According to HSE06 on r2SCAN geometries, (10-10) cleavage with Sn replacing Al atoms at the fracture plane in aluminum nitride AlN (space group P6$_3$mc) (hexagonal wurtzite, tin sheet concentration 1.62 atoms per nm² or 1 for every 4 primitive 2D cells, uncharged cell, split between atomic planes spaced 1.79 Å, each surface exposing both Al and N) (remark: not checked against measurements; may depend on the slab's thickness) has a change in relaxed work of separation per Sn atom (bulk-to-surface segregation energy, negative if embrittling) of -3.21 eV, a relative change in relaxed cleavage energy compared with the pristine crystal of -17.8 % and a relaxed W$_{sep}$ (total for the two surfaces) of 3.84 J m⁻². At the TASK on r2SCAN geometries level, Bi-substituted AlN (P63mc, N-site dopant fraction 2.78%, dopant concentration 1.3×10²¹ cm⁻³) (periodic dopants in charge state q = 0, undoped lattice parameters from r2SCAN, w/o SOC) (remark: not checked against measurements) shows a valence band edge shift due to doping (lowest split component) of -0.168 eV, a SW of the lowest VBM sublevel of 85 %, an E$_v$(doped) − E$_v$(undoped) for the second-lowest sublevel of the split edge of 1.650 eV and a weight of the second-lowest split VBM level in the spectral function of 8 %. At the r2SCAN on HSE06 geometries level, an oxygen atom occupying a nitrogen lattice site next to a carbon atom occupying a boron lattice site (ON–CB) in cubic BN (charge +1, spin 1/2, about C3v symmetry, nucleus: B with 4 N at 1.56 Å, 4.84 Å from the atom with the most spin, mean of 3 alike) shows a C$_Q$(¹¹B) of -0.09 MHz and a site spin magnetisation (Voronoi-cell integration) of 0.002 electrons. At the DD-r2SCAN level, a boron atom occupying a silicon lattice site next to an aluminum atom occupying a silicon lattice site (BSi–AlSi) in 4H-CSi (lowest-energy structure taken separately for each charge) (remark: the pair may not be bound; not checked against measurements) shows a lowest eigenvalue of the elastic dipole tensor in charge state -2, with the Fermi level at the VBM (positive for lattice expansion) of -6.2 eV, a P$_2$ (principal elastic dipole components ordered P$_1$ ≤ P$_2$ ≤ P$_3$, positive = expansive), q = -2, E$_F$ = E$_{VBM}$ of -5.3 eV and an elastic dipole tensor, max. principal value (q = -2, E$_F$ at VBM, > 0 for expansion) of 2.5 eV. At the r2SCAN level, Si on Hf's site in HfO2 (space group Pca21) (charge 0, C1 symmetry, atom: the defect's Si, with 6 O as neighbours) shows an ω$_E$ (stiffest axis, all other atoms clamped) of 484 cm-1, an Einstein wavenumber along the intermediate principal axis (all other atoms fixed) of 443 cm-1, a lowest vibrational wavenumber from the single-atom partial Hessian (all other atoms frozen) of 398 cm-1 and a highest local vibrational mode (LVM) frequency with only this atom allowed to move (96-site supercell, single-k-point sampling) of 499 cm-1. According to r2SCAN+rVV10, the band of the rock of CH3 bonded to Si (the highest in wavenumber of 3 such; 3 modes per cell) at the reacting site after the step SiMe3(NMe2) → SiMe3* + NMe2* on bare InAs(110) (lateral cell size 1.6 nm²) (remark: not checked against measurements; the product may have lower forms) has a surface-normal component of the infrared intensity per cell of 50 km/mol. According to r2SCAN, interstitial carbon at the asymmetric 35.4° Σ27 grain boundary (1 -4 1)/(-11 -4 5) in face-centred cubic iridium (site ranked 134 of 148 by stability with a machine-learned interatomic potential (1 = most stable), 1.06 solute atoms/nm²) (remark: not checked against measurements) has a ΔE$_{seg}$ (reference: solute at its most stable site in bulk Ir, negative = favourable) of 0.21 eV. At the RPBE on r2SCAN geometries level, interstitial Ni in ZrSi2 (space group Cmcm) (remark: not checked against measurements) shows a Ni defect formation energy (reference: elemental bulk Ni) of -0.94 eV. According to r2SCAN, an O atom (bonded to 3 Ga; 3.32 Å from the defect) at interstitial H (charge -1; as H on metal; nearest metals Ga at 1.5 Å, Ga at 3.3 Å, Zn at 3.3 Å, Ga at 3.3 Å and Ga at 3.4 Å) in amorphous gallium zinc oxide with an atomic Ga:Zn ratio of 2:1 (remark: such values missed their lab check; a learned potential made the glass; usually not the lowest form at this charge; includes a lasting rearrangement of the glass) has a ¹⁷O quadrupolar coupling constant C_Q of 5.06 MHz and an EFG asymmetry parameter η of 0.55. At the r2SCAN level, interstitial Na at the Te core of the Frank partial of interstitial type in cadmium telluride CdTe (space group F-43m) (1/3⟨111⟩ partial dislocation, line along ⟨110⟩, fault in the (111) plane, core configuration of lowest energy found, periodic images of the defect 18.5 Å apart along the line) shows a d$_{NN}$(Na), bulk, q = +1 of 3.07 Å and a Lowdin charge of Na, bulk defect in charge state +1 of 0.57 e. At the r2SCAN level, the indium oxide In$_2$O$_3$ (space group Ia-3) (bixbyite structure, shear on (011) along [1-11], other stress components relaxed) shows an interatomic distance of the most elongated In-O neighbor pair at 17.5% applied shear strain of 2.430 Å, an interatomic distance of the most elongated In-O neighbor pair at 21% applied shear strain of 2.544 Å, an interatomic distance of the most elongated In-O neighbor pair at 24.5% applied shear strain of 2.804 Å and an interatomic distance of the most elongated In-O neighbor pair at 28% applied shear strain of 3.066 Å. According to HSE06 ΔSCF, a Si atom (bonded to 1 F at 1.57 Å and 3 O at 1.60 to 1.61 Å; bonded to the added F; 5.6 Å into the amorphous SiO2 from the other interface) at an O vacancy with added F (charge +1; 5.7 Å into the amorphous SiO2 from the interface) in a stack of amorphous SiO$_2$ on an amorphous InGaZnO$_4$ substrate (remark: atoms' shifts narrowly missed their lab check; one small model of the interface; the frozen core made Si's shifts 12% too large in test molecules) has a Si 2p CLS vs. the same atom with the defect absent of 0.51 eV. At the r2SCAN+rVV10 level, a gain peak (mostly the O-H stretch of OH bonded to Al) in the infrared difference spectrum (after less before, reacting groups only, field normal to the surface, 20 cm-1 line width) of the step O-AlMe(OiPr)* + H2O → O-Al(OH)(OiPr)* + CH4 (earlier: AlMe2(OiPr) monomer binds at O-H and loses Me as CH4) on InGaZnO$_4$ (amorphous, surface OH: 6.9 nm⁻²) (lateral cell size 1.2 nm²) (remark: not checked against measurements; one small patch, and a learned potential made the glass; the product may have lower forms) shows an infrared intensity per cell of a single line as high as the gain peak of 18 km/mol. At the r2SCAN level, F on O's site in amorphous In-Zn oxide (In:Zn = 1:3) (charge +1, as a fluoride ion, with F bonded to Zn at 2.09 Å, Zn at 2.23 Å, In at 2.27 Å) (remark: a learned potential made the glass) shows a largest harmonic vibrational wavenumber with only the defect atoms free to move of 312 cm-1 and a Bader charge on that F atom of -0.81 e. According to HSE06 ΔSCF on r2SCAN+rVV10 geometries, a C atom (in C9H24HfN3; bonded to 3 H and N; one of 3 alike) of the adsorbed product of the step O-H* + Hf(NEtMe)4 → O-Hf(NEtMe)3* + HNEtMe on hydroxylated α-Al$_2$O$_3$(0001) surface with 5.1 terminal and 5.1 bridging OH groups per nm² (surface coverage 0.73 nm⁻²) (remark: its lab check passed, but had no case like this; the product may have lower forms) has a BE(C 1s) relative to E$_{vac}$ of the surface prior to adsorption (single-line experimental calibration) of 290.39 eV. At the rev-vdW-DF2 level, solid Fe(C12H28N2)Cl2 (C12H28N2 has SMILES CN(CCN(C)C(C)(C)C)C(C)(C)C) (molecular solid crystallizing in C2/c, primitive cell containing 2 formula units) shows a density ρ of 1.335 g cm⁻³ and a unique-axis length of 7.052 Å. According to r2SCAN-D4/SMD//B3LYP-D4, the reaction of the H$_2$F$_3$⁻ anion with Si(OSiH$_3$)(OH)$_2$–OH (model compound for SiO$_2$) that cleaves the Si–O linkage in water (extra explicit waters: 3, etchant: 1 M, mechanism: associative) (remark: this method missed its lab check) has a Gibbs free energy of activation ΔG‡ at 25 °C for the greatest climb from the reactants or any previously reached minimum of 49.0 kJ mol⁻¹ and a log10 of the Eyring rate constant per bond (s⁻¹) at 25 °C and 1 M etchant of 4.2. According to rev-vdW-DF2//r2SCAN+rVV10, the ligand transfer Cl* + H(Me2amd) → Me2amd* + HCl (Me2amd = N,N'-dimethylacetamidinate), which hands Me2amd to a top Ga atom (originally bonded to 3 N and 2 Cl) on Cl-covered GaN(0001) having three Cl atoms for each four uppermost Ga (lateral cell area of 1.05 nm²) (remark: r2SCAN+rVV10 missed its lab check on barriers; a higher saddle may lie on the way; a lower path may exist; includes a rearrangement after desorption; the polar slab has an unscreened field; the saddle may be that of another motion) has an effective barrier including desorption, defined as the largest rise from any state to a later state of 1.70 eV. At the r2SCAN with half a core hole level, an O atom (of a hydroxyl; neighbours Ga at 1.93 Å (which has 5 O), In at 2.30 Å (6 O); H at 0.967 Å; 0.97 Å from the defect) at interstitial H (charge +1; as a hydroxyl; nearest metals Ga at 2.4 Å, In at 2.8 Å, Ga at 2.8 Å, Ga at 3.0 Å and In at 3.1 Å) in amorphous In-Ga-Zn-O (In:Ga:Zn = 1:4:1) (remark: such values missed their lab check; a learned potential made the glass) shows a ΔE$_{onset}$ (O K-edge XAS, relative to the same atom without the defect) of 2.34 eV and an E$_{centroid}$(with defect) − E$_{centroid}$(without defect) for the same atom's O K-edge absorption of 1.54 eV. At the rev-vdW-DF2 level, the reaction Co(Me-amd)2* → Co(CH3NC(CH2)NCH3)(Me-amd)* + H* on Si-terminated CoSi2(111) precovered with 16.1 Si per nm² (1.49 nm² cell, Me-amd: N,N'-dimethylacetamidinate) (remark: this method missed its lab check on clean surfaces' barriers; the clean surface was searched harder than the layer) shows a difference in gas-referenced transition-state energy between the covered and clean surfaces (covered − clean) of 0.91 eV. At the r2SCAN+rVV10 level, one Ar atom in amorphous Ga2O3 (at one cell's lowest site, centred 2.26 Å from the nearest atom of the undisturbed glass, closest contact Ar to O 2.68 Å, at rest) (remark: a learned potential made the glass; bonds of the glass change) shows a guest harm. vib. freq. (highest, glass fixed) of 220 cm-1, a 2nd highest guest harmonic frequency in the frozen-host approximation of 170 cm-1 and a 3rd highest harmonic vibrational wavenumber of the guest in the rigid glass of 140 cm-1. According to CCSD(T)//ωB97X-D3(BJ), the gas-phase dissociation SnMe3(iPr) → SnMe2(iPr) + CH3 (remark: not checked against measurements) has a dissociation energy at 0 K of 2.99 eV. According to PW6B95-D3(BJ)//ωB97X-D3(BJ), the homogeneous gas reaction in which HfCl$_4$ and BBr$_3$ swap ligands to yield HfBrCl$_3$ and BBr$_2$Cl (remark: not checked against measurements) has a singlet TS enthalpy at 298 K with respect to the isolated reactants (step 2 of 2) of -4.3 kJ mol⁻¹. At the rev-vdW-DF2 level, O$_2$ on clean TaC(100) (coverage 0.78 per nm², reacted: split into 2 × O (on Ta), 1 O-O bond opened) (remark: the same calculation in r2SCAN+rVV10 missed its lab check; other products may be lower) shows a reactive adsorption energy from the gas (negative if exothermic) of -6.03 eV. At the r2SCAN+rVV10 level, the band of the rock of CH3 bonded to N (mixed with the antisymmetric deformation of CH3 bonded to N; the highest in wavenumber of 4 such; 5 modes per cell) at the reacting site after the step Ta(NMe2)5 → Ta(NMe2)4* + NMe2* on clean Ru(0001) (lateral cell size 1.0 nm²) (remark: not checked against measurements; the product may have lower forms) shows a surface-normal component of the infrared intensity per cell of 19 km/mol. At the r2SCAN+rVV10//rev-vdW-DF2 level, solid Y(phen)(acac)3 (hypothetical P21/c molecular crystal with 4 formula units in the primitive cell, packing taken from the Er analog) (remark: the same calculation in rev-vdW-DF2 missed its lab check on differences between like compounds) shows an electronic energy change on sublimation (no vibrational terms) of 202.5 kJ mol⁻¹ and a heat of sublimation at 298 K (approximated as static energy − 2RT) of 197.5 kJ mol⁻¹. According to RPBE on r2SCAN geometries, an added In atom in a-TiSi (relaxed from the largest voids, site-averaged) (remark: not checked against measurements; a learned potential made the glass) has a formation energy in the In-rich limit (bulk In reference) of 1.54 eV. At the r2SCAN level, gallium diffusion by exchange with a vacancy in iridium silicide IrSi (space group Pnma) (replacing silicon, paired with a silicon vacancy, b the shortest and c the longest axis) (remark: not checked against measurements; activation energies built on it missed their lab check) shows a migration energy along [010] of 1.17 eV, an upper bound on the 3D migration barrier of 1.74 eV and a highest transition-state energy among the impurity hops, referenced to the ground-state impurity–vacancy complex of 0.81 eV. At the r2SCAN level, an O atom (bonded to 1 In and 2 Ga; 3.29 Å from the defect) at an O vacancy holding two H (charge 0; as two H on metals; the missing O was bonded to 2 In and 1 Ga; nearest metals In at 1.8 Å, Ga at 2.0 Å, In at 2.9 Å, Zn at 3.1 Å and In at 3.3 Å) in amorphous In-Ga-Zn oxide (In:Ga:Zn = 3:1:1) (remark: not checked against measurements; a learned potential made the glass; includes a lasting rearrangement of the glass; with the core hole its sign may differ) shows a ΔE$_B$(O 1s, initial state) with respect to the pristine-film O average of -0.04 eV and an initial-state chemical shift of the O 1s XPS binding energy from the same atom's defect-free value of -0.06 eV. At the LAK on r2SCAN geometries level, an O atom (bonded to 1 In and 2 Ga; 2.75 Å from the defect) at an O vacancy (charge +2; the missing O was bonded to 1 In and 2 Ga; nearest metals Ga at 1.9 Å, In at 2.2 Å, Ga at 2.3 Å, Ga at 3.2 Å and Ga at 3.3 Å) in amorphous indium gallium oxide with an atomic In:Ga ratio of 1:5 (remark: such values missed their lab check; a learned potential made the glass) shows a ¹⁷O quadrupolar coupling constant C_Q of 5.03 MHz. According to ωB97X-D3(BJ), the product complex of the gas-phase protolysis Hf(N(CH3)2)3Cp + HCl → Hf(N(CH3)2)2CpCl + HN(CH3)2 (multiplicity = 1) has a ΔS with respect to the free reactants at 298 K and 1 bar of -174.3 J/(mol K) and a Hirshfeld partial charge summed over the first reactant's atoms of 0.17 e. At the r2SCAN on HSE06 geometries level, a missing silicon atom next to a sulfur atom occupying an oxygen lattice site (VSi–SO) in quartz (O$_2$Si) (space group P3$_2$21) (charge +1, spin 1/2, about C1 symmetry, nucleus: O with 1 Si at 1.59 Å, 2.07 Å from the atom with the most spin) (remark: this charge is never the stable one; in a test radical the isotropic part was over 25% off the all-electron value) shows an a$_{iso}$(¹⁷O) of -118 MHz and an anisotropic ¹⁷O hyperfine coupling constant b (A∥ = a + 2b) of -46.6 MHz.